Calculated properties

1. Ru(0001)-(1×1)-H with H in all fcc hollows, surface Ru atom (bonded to 2 H and 9 Ru, and to Si of the adsorbate; level with the adsorbate-free surface's top heavy atom; one of 2 alike) beside intact adsorbed SiH2, coverage 0.99 per nm²: r2SCAN ΔSCF on r2SCAN+rVV10 geometries (remark: its lab check passed, but had no case like this; a bond of the surface opens) Ru 3d5/2 core-level binding energy relative to E_F (calibrated against one experimental peak) 279.80 eV, E_B(Ru 3d5/2) − E_B(substrate Ru 3d5/2) -0.20 eV, initial-state contribution to the substrate-referenced ruthenium 3d5/2 binding-energy shift -0.25 eV, Ru 3d5/2 core-level shift from the substrate line (final-state part only) 0.05 eV
2. F-terminated amorphous HfO₂ (6.7 F nm⁻²), Ru atom (bonded to 10 C) of intact adsorbed Ru(EtCp)2, coverage 0.84 per nm²: HSE06 ΔSCF on r2SCAN+rVV10 geometries (remark: its lab check passed, but had no case like this; one small patch, and a learned potential made the glass; the surface is metastable, as it has a lower form; its calibration, in a metal, may not carry over; less sure for a transition metal in a compound) binding energy E_b of the ruthenium 3d5/2 level with respect to the vacuum level of the surface without adsorbates (calibrated to one measured line) 285.70 eV